r²SCAN predicts that Ag1 Ga1 Sr1(11-22) surface [P-6m2] (outermost layer a half layer of Ag1 Ga1 Sr1, subsurface Ag1 Ga1 Sr1) has an outward displacement of the outermost Ga atoms relative to the slab centre of -0.72 Å, an outward displacement of the outermost Ag atoms relative to the slab centre of -0.56 Å and an outward displacement of the outermost Sr atoms relative to the slab centre of 0.07 Å.
r²SCAN gives Co1 Ni1 Si1(0 0 1) surface [Pnma] (outermost layer Ni, subsurface Si) an outward displacement of the outermost Ni atoms relative to the slab centre of -0.12 Å.
r²SCAN predicts that the (100) surface of B2 ScIr [Pm-3m] (ending in half a plane of Ir over Sc) has an outward displacement of the outermost Ir atoms relative to the slab centre of -0.30 Å.
r²SCAN gives Ca3 O6 W1(21-34) surface [R-3] (outermost layer Ca, subsurface CaO<sub>3</sub>) an outward displacement of the outermost Ca atoms relative to the slab centre of -0.22 Å.
r²SCAN gives ordered Mg<sub>0.5</sub>Hg<sub>0.5</sub>S(11-20) surface [R3m] (outermost layer MgHgS<sub>2</sub>, subsurface MgHgS<sub>2</sub>) an outward displacement of the outermost Hg atoms relative to the slab centre of -0.37 Å and an outward displacement of the outermost Mg atoms relative to the slab centre of -0.49 Å.
r²SCAN+rVV10 gives Bi1 S6 Sb3(1 0 0) surface [P2<sub>1</sub>/m] (outermost layer Sb, subsurface 2 S, Sb and S) an outward displacement of the outermost Sb atoms relative to the slab centre of -0.10 Å.
r²SCAN predicts that Co13 Fe2(1 2 0) surface [P-1] (outermost layer Co13 Fe2, subsurface Co13 Fe2) has an outward displacement of the outermost Co atoms relative to the slab centre of -0.06 Å and an outward displacement of the outermost Fe atoms relative to the slab centre of 0.06 Å.
r²SCAN gives Ba1 O3 Te1(0 1 1) surface [P2<sub>1</sub>/m] (outermost layer Te, subsurface O) an outward displacement of the outermost Te atoms relative to the slab centre of 0.38 Å.